First-principles data

Calculations on Zr4Al3 (space group P6/mmm) (0.2 at.% excess Zr) with RPBE + dilute-defect thermodynamics (remark: the same calculation in r2SCAN missed its lab check on diffusion in compounds; a lower path may exist) yield an effective activation energy for Zr-vacancy-mediated diffusion in the basal plane at 300 °C (formation + migration) of 5.38 eV, a Q_eff (E_f + Em) for diffusion via Al interstitials, ⊥ c, 300 °C of 4.98 eV and a Q_eff (E_f + Em) for diffusion via Zr interstitials, ⊥ c, 300 °C of 4.42 eV. Calculations on yttrium-doped wurtzite AlN (8.33% of cation sites) with dopants only in alternate basal planes (stress-free Al44Y4N48 supercell, lowest-barrier unconstrained polarization reversal pathway found in 48 f.u.) with r2SCAN+rVV10 yield a VTS per cation of 22.22 Å³, a (c/a)_TS of 1.604 and a calculated band-gap energy (at the transition state) of 3.77 eV. With rev-vdW-DF2, we obtain for C-covered CoSi2(111) surface with Si termination (atomic C adlayer) (A = 1.12 nm²) (remark: the surface itself rearranges; at best metastable in rev-vdW-DF2; may be far too high, as forms that rebuild the surface were set aside) a work function for an areal density of 11.7 adsorbates per nm² of 4.42 eV and an average Bader charge per adsorbate at a coverage of 11.7 nm⁻² of -2.13 e. Calculations on CH3CH2OH(ads) → CH3CH2O(ads) + H(ads) on the Cu(111) surface with harmonic transition-state theory on rev-vdW-DF2 (remark: this method missed its lab check on barriers) yield a log10 of the forward rate coefficient in s⁻¹ at 200 °C of 2.8, a log10 of the forward rate coefficient in s⁻¹ at 300 °C of 4.6, a log10 of the forward rate coefficient in s⁻¹ at 400 °C of 5.8, a lg(k_rev/s⁻¹) at 300 °C, site-normalised, unit coverages of 3.9 and a common logarithm of the reaction probability per molecule striking the surface from the gas at 300 °C of -7.5.